r2SCAN+rVV10 predicts that manganese(II) metasilicate in R-3 (+0.8% biaxial strain parallel to (0001)) has a theoretical electronic band gap of 3.62 eV.
r2SCAN meta-GGA predicts that Pb3Si5 in I-42m (fixed Sn3Si5 cell) has a nearest-neighbor distance averaged over all atoms of 2.439 Å and a mean Pb-site bond distance (CN = 4) of 2.616 Å.